According to hybrid DFT (HSE06), near-interface oxygen vacancy in a-La2O3/a-SiO2 (3.3 Å into the amorphous SiO2 from interface 1, at a site bonded to 2 Si) (remark: one site in one model; shallow levels aren't counted) has a most stable defect charge state with the Fermi energy at the amorphous La2O3 valence-band edge of 2 e and a defect charge state with the Fermi level at the conduction band edge of amorphous La2O3 of -2 e.

According to PBEsol on r²SCAN+rVV10 geometries, a shorted capacitor of polar (Pca21) Hf0.5Zr0.5O2 (001) between Ta-ended TaN(111) electrodes (8 cation planes thick, ordered alloy, rock-salt TaN strained to fit the film, abrupt single-domain model, polarization counted from cubic fluorite, with 1/2 O removed and 1/2 N added for each outermost cation at its top interface, polarized toward the top interface) (remark: the same calculation in HSE06 missed its lab check; an electrode reconstructed; a band edge is near the Fermi level in r2SCAN+rVV10, so carriers may spill into the film; electrons in the film probably pin an interface's barrier) has an electron Schottky barrier height with polarization pointing away from the interface of 0.76 eV, an electron barrier Φe at the interface with positive bound polarization charge of 0.19 eV, a hole barrier Φh at the interface with negative bound polarization charge of 3.26 eV and a p-type Schottky barrier with polarisation pointing towards the interface of 3.84 eV.

According to DFT (r2SCAN), Fe replacing Y (Fe_{Y}) in C-type Y2O3 (on the Y site with 6 O neighbours at a mean 2.28 Å, net spin 4 μB at charge -1 and 3 μB at charge -2, in a metastable form at charge -1) (remark: the host also self-traps holes; such values missed their lab check) has a spectral width of the emission at T = 0 K (h⁺ capture, initial q = -2) of 0.52 eV.

At the LAK on r²SCAN geometries level, an In atom (neighbours O at 2.04, 2.06, 2.06 and 2.11 Å; nearest metal Zn at 2.91 Å; 5.27 Å from the defect) at an O vacancy with one H 4.3 Å away (charge 0; as H on metal; the missing O was bonded to 2 In and 2 Zn; the metals nearest to the vacant site are Zn at 1.9 Å, In at 2.1 Å, Zn at 2.2 Å, Zn at 2.6 Å and Zn at 3.2 Å) in a-In–Ga–Zn–O with cation ratio In:Ga:Zn = 1:1:2 (remark: a learned potential made the glass; it may ionize in a larger cell; this form is never the stable one in HSE06) shows a l = 0 component of the spin population in the atom's PAW augmentation sphere of 0.002 electrons, a p component of the local spin magnetization in the PAW sphere of 0.000 electrons and a spin-up minus spin-down d occupation in the atom's PAW sphere of 0.000 electrons.

According to r²SCAN+rVV10//rev-vdW-DF2, the reaction Al(N(CH3)2)3* → Al(N(CH3)2)2* + N(CH3)2* on Al-terminated θ-CuAl2(001) precovered with 2.2 acac per nm² (1.83 nm² cell, acac: acetylacetonate) (remark: the same calculation in rev-vdW-DF2 missed its lab check on clean surfaces' barriers; the layer has a lower arrangement that the search missed; the surface itself rearranges; the layer rearranges into a higher form than its reference, and a lower one may exist) has a transition-state energy referenced to the vapor-phase reactant of -0.04 eV and a ΔΔE_TS (covered − clean, each vs. gas phase) of 1.79 eV.

At the DFT (r2SCAN) level, the N–vacancy complex (N_{i}–V_{Mo}) in Mo5 Si3 (I4/mcm, No. 140) (vacancy on the 16k Mo site, in a hole beside the vacant site) shows a ΔV_rel, 192-site supercell of 1.5 Å^3, a shortest defect–Si distance of 1.77 angstrom, an offset of the N atom from the centre of the vacant lattice site of 2.04 angstrom and a Bader charge of the N defect atom of -2.12 e.

At the LDA on r²SCAN+rVV10 geometries level, a shorted FeCAP made of (001)-oriented Pca21 ZrO2 and Re(0001) electrodes (8 cation planes thick, hcp Re strained to fit the film, abrupt single-domain model, polarization counted from cubic fluorite) (remark: not checked against measurements; the electrode is strained by up to 6.0%) shows an internal electric field along the film normal (positive along the polarization) of 4.6 MV/cm.

According to optB88-vdW//rev-vdW-DF2, SiHCH3* dissociation into SiCH3* + H* on ScSi(010) (Sc/Si termination, c < a < b setting) (remark: the same calculation in rev-vdW-DF2 missed its lab check) has an activation barrier relative to the adsorbed reactant of 0.47 eV.